Simulation summary

clean Ru(0001), reaction CoCp(CO)2 → Co(C5H5)(CO)* + CO* (CoCp(CO)2 = dicarbonyl(cyclopentadienyl)cobalt) at a full inhibitor layer of bis(dimethylamino)dimethylsilane (bound by SiMe2(NMe2)2 → SiC6H17N2* + ½ H2; 1.9 per nm²), less one molecule per cell,, cell footprint 1.57 nm²; rev-vdW-DF2//r²SCAN+rVV10 (remark: not checked against measurements; from a constrained structure, not a true saddle); transition-state energy (relative to the separated reactants): -2.90 eV; activation barrier (from the adsorbed state): 0.09 eV
M-phase (P21/c) Hf0.5Zr0.5O2 (-101) film with 8 layers of metal ions and vacuum on both sides, alternately stacked Hf and Zr planes, 1 × (3 O removed, 2 N put in their place) per side per 35 Å² cell; one-shot HSE06 on r²SCAN+rVV10 orbitals and geometries (remark: not checked against measurements; the k-mesh can miss a band edge); ionisation energy (mean of both faces): 6.99 eV; electron affinity (mean of both faces): 2.07 eV; calculated band gap (counting any surface states): 4.9 eV
SiO2 on Si(001) (model 3), O atom (bonded to 2 Si at 1.62 to 1.64 Å with an angle of 132°; 3.9 Å from the defect's centre; 1.7 Å into the Si from the interface) at a regular Si-Si bond with added H (charge -1; 0.5 Å into the Si from the interface) in a stack; r²SCAN ΔSCF on HSE06 geometries (remark: atoms' shifts narrowly missed their lab check; one small model of the interface; the passivant doesn't stay bonded at the defect; the named bond stays whole, and another breaks); core-level O 1s binding-energy shift (relative to the same atom without the defect): -0.29 eV
ZnTe [F-43m], In on Zn's site; HSE06 (remark: spin-orbit coupling matters here, and is left out; this method missed its lab check); transition level above valence band (+1/-1): 1.96 eV; transition level below conduction band (+1/-1): 0.37 eV
MoO2(CH3)Br/Mo(321); rev-vdW-DF2 (remark: this method missed its lab check; some starts fell apart, so it may be short-lived); formation energy (against Mo(s), HBr(g), CH4(g), H2O(g) and H2(g)): -4.78 eV
amorphous InGaZnO4, O atom (neighbours Zn at 1.92 Å (which has 4 O), Zn at 2.03 Å (4 O), In at 2.17 Å (6 O), In at 2.23 Å (6 O); 2.58 Å from the defect) at an O vacancy holding one H (charge +1; as H on metal; the missing O was bonded to 1 Ga and 2 Zn; nearest metals Ga at 1.7 Å, Zn at 2.2 Å, Zn at 2.3 Å, Ga at 3.2 Å and Ga at 3.4 Å); r2SCAN (remark: not checked against measurements; a learned potential made the glass; without the cell's charged background, about 0.2 eV higher per unit of positive charge; with the core hole its sign may differ); initial-state O 1s binding-energy shift (relative to its element's mean in the defect-free film): 0.18 eV; initial-state O 1s binding-energy shift (relative to the same atom without the defect): 0.70 eV
baddeleyite-type HfO2, Li_{Hf} defect, total spin moment of 2 μB in the +1 charge state and 1 μB in the 0 charge state; DD-r²SCAN (remark: the same atoms are lower as another defect; from an extrapolated curve; such values missed their lab check); relaxation energy (charge +1, from the geometry of charge 0): 1.37 eV; Huang Rhys factor (charge +1, from the geometry of charge 0): 36
Al-terminated Al3Ti(110) surface with one Al atom at 4.0 Å depth replaced by Zn; RPBE on rescaled rev-vdW-DF2 geometries (remark: the same calculation in rev-vdW-DF2 missed its lab check on pure metals); substitution energy (Zn taken from solid Zn, Al returned to solid Al): 0.55 eV
ZnS [F-43m], intrinsic stacking fault on (111); r2SCAN (remark: this method missed its lab check); fault energy: 12.4 mJ/m²; fault energy before relaxation: 12.8 mJ/m²
adsorbate-free β-Si3N4(0001), etch step *NH2 + *NH → *N + NH3(g) (NH3 forming from NH2 and a neighbouring NH; once the site has reacted with 3 HF), simulation cell with a 1.50 nm² cross-section parallel to the surface; rev-vdW-DF2//r²SCAN+rVV10 (remark: not checked against measurements; the initial surface may have a lower form; the surface is metastable, as it has a lower form); activation barrier: 0.94 eV; reverse barrier (from the adsorbed products): 1.19 eV; overall barrier (largest rise from any state to a later one, desorption included): 2.16 eV
SiMe2(NMe2)2 adsorbed on W(110), with half a layer of O in threefold hollows (2×1), molecularly adsorbed at 0.88 per nm²; rev-vdW-DF2; shortest bond from adsorbate N to surface W: 2.40 Å
4H-SiC, Cu_{Si} defect, 4H polytype, charge +1, spin 1, on the hexagonal site of Si, about C1 symmetry, nucleus: Si with 4 C at 1.87 to 1.89 Å, 1.87 Å from the atom with the most spin; PBEsol on HSE06 geometries (remark: the isotropic part lacks core polarization); isotropic ²⁹Si hyperfine coupling a: 5.62 MHz; axial ²⁹Si hyperfine coupling b (A∥ = a + 2b): -0.38 MHz
*Si3H8 → *SiH3SiH2 + *SiH3 on the Si-terminated (110) facet of Mo3Si; rev-vdW-DF2 (remark: this method missed its lab check; an earlier saddle may be higher; it probably has a faster way to split); activation barrier from the adsorbed reactant: 0.46 eV; energy of the transition state relative to the gas-phase reactant: -1.70 eV
gas-phase EI fragmentation NiHCl + e⁻ → [NiH]⁺ + Cl + 2e⁻; ωB97M-V//ωB97X-D3(BJ) (remark: not checked against measurements); thermochemical threshold energy at 0 K: 11.96 eV
Si–Zn pair (neutral atoms, isolated), lowest-lying state found, central collision (b = 0), energy in the centre-of-mass frame; scalar-relativistic CCSD(T) (remark: not checked against measurements); distance of closest approach (at 1000 eV): 0.4666 Å; distance of closest approach (at 3000 eV): 0.3116 Å
a-SiO2 (4.1 OH/nm²), reaction O-H* + MoO2Cl2 → O-MoO2Cl* + HCl at a full inhibitor layer of 1,2,4-triazole (bound by triazole + OH* → C2H2N3* + H2O; 3.4 per nm²), cell footprint 1.45 nm²; r²SCAN+rVV10 (remark: one patch of a glass that a learned potential made; the slab has a lower form); reacting H-Cl distance at the transition state: 1.42 Å; reacting Mo-O distance at the transition state: 2.19 Å; reacting O-H distance at the transition state: 1.44 Å; reacting Mo-Cl distance at the transition state: 2.67 Å
NbBr5/Si2Cl6/H2 thermal ALD of NbSi2 (dosed in that order) on Si-terminated NbSi2(10-12), doses: 10 Pa for 2 s then 100 Pa for 10 s then 100 Pa for 10 s, with 5 s purges; a mean-field microkinetic model on r²SCAN+rVV10//rev-vdW-DF2 (worse than guessing on published processes) (remark: this model missed its lab check; some by-products' volatility is assumed; saturation is unsure, as dense layers rebuild the surface; etching; that may be false, as this functional puts deposition too far uphill); net Nb growth per cycle (200 °C): -0.94 atoms/nm²; net Si growth per cycle (200 °C): -1.9 atoms/nm²
Ni(PF3)4/Si2Cl6/H2 thermal ALD of NiSi2 (dosed in that order) on Si-terminated NiSi2(111), doses: 10 Pa for 2 s then 100 Pa for 10 s then 100 Pa for 10 s, with 5 s purges; a mean-field microkinetic model on rev-vdW-DF2 (worse than guessing on published processes) (remark: this model missed its lab check; no growth of NiSi2; that may be false, as this functional puts deposition too far uphill); net Ni growth per cycle (400 °C): 0.00 atoms/nm²; net Si growth per cycle (400 °C): 0.00 atoms/nm²
the transition state of the gas-phase protolysis Mo(CH2CHCH2)Cp(CO)2 + CH3OH → Mo(CH3O)Cp(CO)2 + CH3CHCH2, singlet path; ωB97X-D3(BJ); Mo-C distance (breaking bond): 2.46 Å; Mo-C Mayer bond order (breaking bond): 0.79; H-O distance (breaking bond): 1.24 Å; H-O Mayer bond order (breaking bond): 0.38; Mo-O distance (forming bond): 2.10 Å; Mo-O Mayer bond order (forming bond): 0.44
tetragonal ZrSiO4 [I41/amd], H_{i} defect, charge +1, atom: Si with 4 O at 1.60 to 1.71 Å, 2.2 Å from the defect; HSE06 ΔSCF on r²SCAN geometries (remark: such values missed their lab check; the frozen core may make Si's shifts 10 to 20% too large); core-level Si 2p binding-energy shift (relative to the perfect crystal): 0.88 eV
wurtzite-structure AlN containing 4.17 at.% zinc and 4.17 at.% hafnium relative to total cations, zero external stress, single Al44Zn2Hf2N48 SQS cell, concerted ferroelectric switching via layered hexagonal geometry; r2SCAN (remark: the same calculation in r2SCAN+rVV10 missed its lab check; real films switch at far lower fields); intrinsic coercive field from the path's steepest slope (forward): 28.6 MV/cm; intrinsic coercive field from the path's steepest slope (backward): 28.9 MV/cm
B-Ta2O5 [C2/c], Ti on Ta's site; DD-RSH-CAM (remark: less sure for a partly filled d or f shell; this method missed its lab check); transition level above valence band (-1/-2): 4.61 eV; transition level below conduction band (-1/-2): 1.04 eV
bond scission in a free Co(SiCl3) molecule yielding Co and SiCl3; PBE0-D3(BJ)//ωB97X-D3(BJ) (remark: not checked against measurements); bond dissociation energy at 0 K: 2.59 eV
H-terminated Si(110), reaction GeCl2(g) + H* → GeHCl2* (insertion in a surface bond) at a surface Si atom, cell cross-section 1.25 nm² parallel to the surface; HSE06-D3(BJ)//r²SCAN+rVV10 (remark: not checked against measurements); activation barrier (from the adsorbed state): 1.29 eV; transition-state energy (relative to the separated reactants): 0.62 eV; reverse barrier: 1.71 eV; overall barrier (largest rise from any state to a later one): 1.29 eV
gaseous RuI2(CO), name: carbonyldiiodoruthenium; CCSD(T)//ωB97X-D3(BJ) (remark: not checked against measurements; a ground state's spin is unsure); adiabatic ionization energy: 8.47 eV
the gas-phase dissociative ionization e⁻ + OsOF3 → OsOF2 + F⁺ + 2 e⁻; ωB97M-V//ωB97X-D3(BJ) (remark: not checked against measurements); thermochemical threshold energy at 0 K: 20.91 eV
gas-phase reaction RuI3 + H2 → RuHI2 + HI; PBE0-D3(BJ) (remark: not checked against measurements); reaction enthalpy at 298 K: 63.0 kJ/mol; reaction entropy at 298 K and 1 bar: 27 J/(mol K)
cubic BAs [F-43m], Zn_{i} defect, 1E20 defects/cc, defect charge +2, free-carrier scattering off; HSE06 (partly with r²SCAN force constants) + T-matrix and Boltzmann transport (remark: the same calculation in r2SCAN missed its lab check on dopants that give free carriers); mean phonon-defect scattering rate (1.5 THz): 0.34 ns⁻¹; mean phonon-defect scattering rate (2 THz): 1.4 ns⁻¹; mean phonon-defect scattering rate (3 THz): 20 ns⁻¹; mean phonon-defect scattering rate (4 THz): 130 ns⁻¹; mean phonon-defect scattering rate (6 THz): 90 ns⁻¹; mean phonon-defect scattering rate (8 THz): 64 ns⁻¹
K–Mo pair (neutral atoms, isolated), lowest-lying state found, central collision (b = 0), energy in the centre-of-mass frame; scalar-relativistic ωB97M-V (remark: not checked against measurements); distance of closest approach (at 1 eV): 2.258 Å; distance of closest approach (at 3 eV): 1.989 Å; distance of closest approach (at 10 eV): 1.643 Å; distance of closest approach (at 30 eV): 1.358 Å; distance of closest approach (at 100 eV): 1.053 Å; distance of closest approach (at 300 eV): 0.810 Å
gas-phase dissociation MoPhF5⁻ → MoPhF4⁻ + F; ωB97M-V//ωB97X-D3(BJ) (remark: not checked against measurements); dissociation energy at 0 K: 3.91 eV
wurtzite GaN [P63mc], interstitial N, net spin 2 μB at charge +1 and 1 μB at charge 0; r²SCAN + one-dimensional multiphonon theory with HSE06 coupling (remark: from an extrapolated curve; depends on where the coupling is taken; such values missed their lab check badly, and real capture can be far faster); direct multiphonon capture cross-section at 300 K (hole capture at charge 0): 1.4e-16 cm²
solid Rh(cod)(C5H5), molecular solid in P21/c, primitive cell of 4 formula units, assumed to pack like the corresponding cobalt compound; PBE0-D4//rev-vdW-DF2 (remark: the same calculation in rev-vdW-DF2 missed its lab check on differences between like compounds; melting and decomposition are ignored; this method overstates metal-organics' vapor pressures, on average over tenfold; a very soft mode may overstate the entropy and pressure); log10 of the vapor pressure in Pa (25 °C): 0.3; log10 of the vapor pressure in Pa (50 °C): 1.5; log10 of the vapor pressure in Pa (100 °C): 3.4; log10 of the vapor pressure in Pa (150 °C): 4.9; sublimation temperature at a vapor pressure of 1 Torr: 338 K